DFT-r2SCAN predicts that an O atom (bonded to 2 In and 1 Ga; 2.53 Å from the defect) at an O vacancy (charge +2; the missing O was bonded to 3 In and 1 Zn; nearest metals Zn at 1.7 Å, In at 2.2 Å, In at 2.3 Å, Ga at 3.1 Å and Ga at 3.3 Å) in am-InGaZnO4 (remark: such values missed their lab check; a learned potential made the glass; includes a lasting rearrangement of the glass) has a quadrupole coupling C_Q of ¹⁷O of 5.38 MHz and a field-gradient asymmetry η of 0.72.
HSE06 on r2SCAN geometries predicts that an O atom (bonded to 1 In and 3 Zn; 3.45 Å from the defect) at an O vacancy holding two H (charge +2; as one H on metal and a hydroxyl; the missing O was bonded to 3 In and 1 Zn; nearest metals In at 2.0 Å, In at 2.5 Å, In at 2.6 Å, Zn at 2.6 Å and In at 3.6 Å) in amorphous In-Ga-Zn oxide (In:Ga:Zn = 5:1:3) (remark: such values missed their lab check; a learned potential made the glass) has a quadrupole coupling C_Q of ¹⁷O of 3.23 MHz.
DFT-r2SCAN predicts that an O atom (of a hydroxyl; neighbours Zn at 2.02 Å (which has 4 O), In at 2.12 Å (5 O); H at 0.978 Å; 0.98 Å from the defect) at interstitial H (charge +1; as a hydroxyl; nearest metals Zn at 2.4 Å, In at 2.4 Å, Zn at 2.6 Å, Ga at 2.7 Å and Zn at 2.9 Å) in amorphous indium gallium zinc oxide with an atomic ratio of In:Ga:Zn = 2:2:1 (remark: such values missed their lab check; a learned potential made the glass) has a quadrupole coupling C_Q of ¹⁷O of 6.68 MHz and a field-gradient asymmetry η of 0.55.
r2SCAN with semicore states predicts that an O atom (bonded to 1 In and 3 Zn at 1.96 to 2.10 Å) in amorphous In-Ga-Zn oxide (In:Ga:Zn = 5:1:6) (defect-free, quenched sample 1) (remark: such values missed their lab check; a learned potential made the glass) has a quadrupole coupling C_Q of ¹⁷O of 4.13 MHz.
LAK on r2SCAN geometries predicts that an O atom (bonded to 2 Ga; to 3 Ga without the defect; 2.75 Å from the defect) at an O vacancy (charge 0; the missing O was bonded to 2 In and 2 Ga; nearest metals In at 2.0 Å, In at 2.0 Å, Ga at 2.1 Å, Ga at 2.5 Å and Ga at 3.1 Å) in amorphous In-Ga oxide (In:Ga = 1:5) (remark: such values missed their lab check; a learned potential made the glass) has a quadrupole coupling C_Q of ¹⁷O of 4.91 MHz.
DFT-r2SCAN gives an O atom (bonded to 1 In and 3 Zn; 3.30 Å from the defect) at an O vacancy (charge 0; the missing O was bonded to 2 In and 3 Zn; nearest metals Zn at 2.0 Å, In at 2.0 Å, Zn at 2.1 Å, In at 2.2 Å and Zn at 2.5 Å) in amorphous In-Zn-O with In:Zn = 1:2 (remark: such values missed their lab check; a learned potential made the glass; it may ionize in a larger cell) a quadrupole coupling C_Q of ¹⁷O of 4.12 MHz and a field-gradient asymmetry η of 0.34.
DFT-r2SCAN gives an O atom (bonded to 1 In, 1 Ga and 1 Zn; 2.98 Å from the defect) at an O vacancy (charge 0; the missing O was bonded to 1 In, 2 Ga and 1 Zn; nearest metals Ga at 1.6 Å, In at 1.7 Å, Ga at 2.1 Å, Zn at 2.5 Å and Zn at 3.6 Å) in amorphous indium gallium zinc oxide with an atomic ratio of In:Ga:Zn = 1:2:1 (remark: such values missed their lab check; a learned potential made the glass) a quadrupole coupling C_Q of ¹⁷O of 5.05 MHz and a field-gradient asymmetry η of 0.30.
DFT-r2SCAN predicts that an O atom (bonded to 2 In and 2 Ga; 2.78 Å from the defect) at an O vacancy holding one H (charge +1; as H on metal; the missing O was bonded to 3 In and 1 Ga; nearest metals Ga at 1.8 Å, In at 2.3 Å, In at 2.4 Å, Ga at 3.2 Å and In at 3.3 Å) in amorphous In-Ga-O with In:Ga = 1:1 (remark: such values missed their lab check; a learned potential made the glass; the sign means little, as η is near 1) has a quadrupole coupling C_Q of ¹⁷O of 2.40 MHz and a field-gradient asymmetry η of 0.96.
LAK on r2SCAN geometries predicts that an O atom (bonded to 4 Zn at 1.93 to 2.07 Å) in amorphous In-Zn-O with In:Zn = 1:5 (pristine, quenched model 2) (remark: such values missed their lab check; a learned potential made the glass) has a quadrupole coupling C_Q of ¹⁷O of -1.36 MHz.
HSE06 on r2SCAN geometries gives an O atom (bonded to 1 Ga and 2 Zn; 3.23 Å from the defect) at an O vacancy holding one H (charge -1; as H on metal; the missing O was bonded to 1 In and 3 Zn; nearest metals Zn at 1.6 Å, Zn at 1.8 Å, In at 2.0 Å, Zn at 2.1 Å and Zn at 3.5 Å) in amorphous indium gallium zinc oxide with an atomic ratio of In:Ga:Zn = 1:1:4 (remark: such values missed their lab check; a learned potential made the glass; it may ionize in a larger cell; metals trap two of the electrons, and in HSE06 such forms are almost never as stable as charge +1) a quadrupole coupling C_Q of ¹⁷O of 5.36 MHz.
HSE06 on r2SCAN geometries gives an O atom (bonded to 2 In and 1 Zn; to 3 In and 1 Zn without the defect; 3.00 Å from the defect) at an O vacancy holding one H (charge +1; as H on metal; the missing O was bonded to 3 In; nearest metals In at 2.1 Å, In at 2.3 Å, In at 2.4 Å, In at 2.9 Å and Zn at 3.2 Å) in amorphous In-Ga-Zn oxide (In:Ga:Zn = 10:1:1) (remark: such values missed their lab check; a learned potential made the glass) a quadrupole coupling C_Q of ¹⁷O of 4.54 MHz.
LAK on r2SCAN geometries gives an O atom (bonded to 1 Ga and 3 Zn; 2.84 Å from the defect) at an O vacancy (charge 0; the missing O was bonded to 1 In, 1 Ga and 2 Zn; nearest metals Zn at 1.6 Å, Ga at 1.8 Å, Zn at 1.8 Å, In at 2.9 Å and Zn at 3.4 Å) in amorphous indium gallium zinc oxide with an atomic ratio of In:Ga:Zn = 2:1:2 (remark: such values missed their lab check; a learned potential made the glass) a quadrupole coupling C_Q of ¹⁷O of -2.81 MHz.
LAK on r2SCAN geometries gives an O atom (bonded to 3 In and 1 Ga; 2.92 Å from the defect) at an O vacancy (charge 0; the missing O was bonded to 3 In and 1 Ga; nearest metals Ga at 1.5 Å, In at 1.8 Å, In at 2.4 Å, In at 3.3 Å and Ga at 3.3 Å) in amorphous In-Ga-O with In:Ga = 3:1 (remark: such values missed their lab check; a learned potential made the glass) a quadrupole coupling C_Q of ¹⁷O of 3.08 MHz.
DFT-r2SCAN predicts that an O atom (bonded to 1 Ga and 3 Zn; 2.85 Å from the defect) (the lower in coupling of 2 such) at an O vacancy holding two H (charge +2; as one H on metal and a hydroxyl; the missing O was bonded to 2 Ga and 1 Zn; nearest metals Ga at 1.8 Å, Ga at 1.9 Å, Zn at 2.3 Å, Zn at 2.7 Å and Zn at 3.6 Å) in amorphous Ga-Zn-O with Ga:Zn = 1:2 (remark: such values missed their lab check; a learned potential made the glass) has a quadrupole coupling C_Q of ¹⁷O of -2.65 MHz and a field-gradient asymmetry η of 0.58.
DFT-r2SCAN predicts that an O atom (bonded to 3 Ga; 2.78 Å from the defect) at an O vacancy holding one H (charge -1; as H on metal; the missing O was bonded to 4 Ga; nearest metals Ga at 1.9 Å, Ga at 2.1 Å, Ga at 2.2 Å, Ga at 2.3 Å and Ga at 3.2 Å) in amorphous Ga2O3 (remark: such values missed their lab check; a learned potential made the glass; metals trap two of the electrons, and in HSE06 such forms are almost never as stable as charge +1) has a quadrupole coupling C_Q of ¹⁷O of 3.89 MHz and a field-gradient asymmetry η of 0.71.
HSE06 on r2SCAN geometries gives an O atom (bonded to 3 In; 2.86 Å from the defect) at interstitial H (charge -1; as H on metal; nearest metals In at 1.9 Å, In at 1.9 Å, In at 2.6 Å, In at 2.6 Å and In at 3.8 Å) in am-In2O3 (remark: such values missed their lab check; a learned potential made the glass; usually not the lowest form at this charge) a quadrupole coupling C_Q of ¹⁷O of 5.35 MHz.
HSE06 on r2SCAN geometries gives an O atom (bonded to 3 In and 1 Zn; 2.81 Å from the defect) at an O vacancy holding two H (charge 0; as two H on metals; the missing O was bonded to 2 In, 1 Ga and 1 Zn; nearest metals In at 1.8 Å, Ga at 2.1 Å, Zn at 2.4 Å, In at 2.4 Å and In at 3.4 Å) in amorphous In-Ga-Zn oxide (In:Ga:Zn = 2:3:1) (remark: such values missed their lab check; a learned potential made the glass; the sign means little, as η is near 1) a quadrupole coupling C_Q of ¹⁷O of -3.20 MHz.
DFT-r2SCAN gives an O atom (bonded to 1 Ga and 3 Zn; 2.81 Å from the defect) at interstitial H (charge -1; as H on metal; nearest metals Zn at 1.6 Å, Zn at 1.8 Å, Zn at 2.6 Å, Ga at 2.9 Å and Zn at 3.2 Å) in amorphous Ga-Zn-O with Ga:Zn = 1:5 (remark: such values missed their lab check; a learned potential made the glass; usually not the lowest form at this charge) a quadrupole coupling C_Q of ¹⁷O of -3.32 MHz and a field-gradient asymmetry η of 0.61.
LAK on r2SCAN geometries gives an O atom (bonded to 2 In and 1 Zn; 3.27 Å from the defect) at an O vacancy holding one H (charge +1; as H on metal; the missing O was bonded to 2 In and 1 Zn; nearest metals In at 1.9 Å, In at 2.2 Å, Zn at 3.0 Å, Ga at 3.2 Å and In at 3.7 Å) in amorphous In-Ga-Zn oxide (In:Ga:Zn = 3:1:1) (remark: such values missed their lab check; a learned potential made the glass; includes a lasting rearrangement of the glass) a quadrupole coupling C_Q of ¹⁷O of 4.71 MHz.
HSE06 on r2SCAN geometries predicts that an O atom (bonded to 2 In, 1 Ga and 1 Zn; 3.98 Å from the defect) at an O vacancy holding one H (charge +1; as H on metal; the missing O was bonded to 2 In and 1 Ga; nearest metals Ga at 1.6 Å, In at 2.1 Å, In at 2.9 Å, In at 3.1 Å and Ga at 3.2 Å) in amorphous In-Ga-Zn oxide (In:Ga:Zn = 4:2:3) (remark: such values missed their lab check; a learned potential made the glass) has a quadrupole coupling C_Q of ¹⁷O of 2.05 MHz.
DFT-r2SCAN gives an O atom (bonded to 1 Ga and 3 Zn; 2.66 Å from the defect) at interstitial H (charge -1; as H on metal; nearest metals Zn at 1.6 Å, Ga at 2.6 Å, Zn at 2.6 Å, Zn at 3.0 Å and Ga at 3.1 Å) in amorphous Ga-Zn-O with Ga:Zn = 1:1 (remark: such values missed their lab check; a learned potential made the glass; usually not the lowest form at this charge) a quadrupole coupling C_Q of ¹⁷O of 1.96 MHz and a field-gradient asymmetry η of 0.54.
HSE06 on r2SCAN geometries gives an O atom (neighbours Ga at 1.85 Å (which has 4 O), Ga at 1.87 Å (4 O), Ga at 2.03 Å (4 O); 2.97 Å from the defect) at an O vacancy (charge +2; the missing O was bonded to 3 Ga and 1 Zn; nearest metals Ga at 1.9 Å, Zn at 2.4 Å, Ga at 2.4 Å, Ga at 2.5 Å and Ga at 3.2 Å) in amorphous Ga-Zn-O with Ga:Zn = 5:1 (remark: such values missed their lab check; a learned potential made the glass) a quadrupole coupling C_Q of ¹⁷O of 5.80 MHz and a field-gradient asymmetry η of 0.07.
HSE06 on r2SCAN geometries predicts that an O atom (bonded to 2 In and 2 Zn; 3.88 Å from the defect) at interstitial H (charge -1; as a hydroxyl; nearest metals Zn at 2.2 Å, Zn at 2.3 Å, In at 2.5 Å, In at 2.6 Å and In at 2.6 Å) in amorphous In-Zn-O with In:Zn = 1:3 (remark: such values missed their lab check; a learned potential made the glass; it may ionize in a larger cell; metals trap two of the electrons, and in HSE06 such forms are almost never as stable as charge +1; includes a lasting rearrangement of the glass) has a quadrupole coupling C_Q of ¹⁷O of 1.96 MHz.
HSE06 on r2SCAN geometries predicts that an O atom (bonded to 1 Ga and 3 Zn; 3.46 Å from the defect) at an O vacancy (charge +2; the missing O was bonded to 1 In, 1 Ga and 2 Zn; nearest metals Zn at 2.6 Å, Zn at 2.9 Å, Ga at 3.1 Å, In at 3.1 Å and In at 3.4 Å) in amorphous indium gallium zinc oxide with an atomic ratio of In:Ga:Zn = 3:1:2 (remark: such values missed their lab check; a learned potential made the glass; includes a lasting rearrangement of the glass) has a quadrupole coupling C_Q of ¹⁷O of 3.60 MHz.